Sc2InAl2N5 (R-3m), +1.5% biaxial strain in the (0001) plane / PET-MAD-S 1.6 (machine-learned potential) / ΔE vs. the undeformed cell 7.527 meV per atom / half-trace of the in-plane stress tensor (compression negative) 7.609 GPa
Sb2SSeTe (R3m), -0.75% biaxial strain in the (0001) plane / PBE+D3 / ΔE vs. the undeformed cell 0.912 meV per atom / half-trace of the in-plane stress tensor (compression negative) -0.676 GPa
Ca2SnO4 (Pbam), -1% uniaxial strain along [001] / r²SCAN / ΔE vs. the undeformed cell 0.899 meV per atom / uniaxial tensile stress (negative in compression) -2.230 GPa
Pd2Au3Ag (C2/m), +1% biaxial strain in the (001) plane / EAM (force field) / ΔE vs. the undeformed cell 2.115 meV per atom / half-trace of the in-plane stress tensor (compression negative) 2.041 GPa
Ruddlesden-Popper Sr2TiO4, -2% biaxial strain in the (110) plane / PW91 / ΔE vs. the undeformed cell 9.632 meV per atom / half-trace of the in-plane stress tensor (compression negative) -5.748 GPa
InGaO3 (Cm), +1% uniaxial strain along [001] / MACE-MPA-0 (machine-learned potential) / ΔE vs. the undeformed cell 0.347 meV per atom / uniaxial tensile stress (negative in compression) 0.949 GPa
PbSiGe2 (R3m), -2% biaxial strain in the (11-20) plane / PET-OMAD-S (machine-learned potential) / ΔE vs. the undeformed cell 5.710 meV per atom / half-trace of the in-plane stress tensor (compression negative) -1.872 GPa
InAsS4, atomically thin sheet, +2% biaxial strain in its plane / revPBE / ΔE vs. the undeformed cell 7.003 meV per atom / average in-plane stress (tensile positive) 1.388 N/m
MgZnO2 (C2/m), -3.6% uniaxial strain along [100] / rigid-ion Morse (force field) / ΔE vs. the undeformed cell 10.67 meV per atom / uniaxial tensile stress (negative in compression) -9.999 GPa
awaruite (FeNi3), +0.5% uniaxial strain along [111] / MACE-MPA-0 (machine-learned potential) / ΔE vs. the undeformed cell 0.282 meV per atom / uniaxial tensile stress (negative in compression) 1.616 GPa
SrCaGaTaO6 (I-4), +3.6% biaxial strain in the (001) plane / PBEsol / ΔE vs. the undeformed cell 22.61 meV per atom / half-trace of the in-plane stress tensor (compression negative) 8.243 GPa
ZrTiO4 (Pmn21), +6.75% shear strain between [100] and [010] / rigid-ion Morse (force field) / ΔE vs. the undeformed cell 6.390 meV per atom / τ_shear 1.583 GPa